Compound & Symmetry & Method & Formation energy [eV per atom] \\
\hline
rhombohedral Ga$_5$N$_3$Sb$_2$ & No. 160 & HSE06 & -0.16 \\
Heusler HfPd$_2$Sn & - & TPSS & -0.74 \\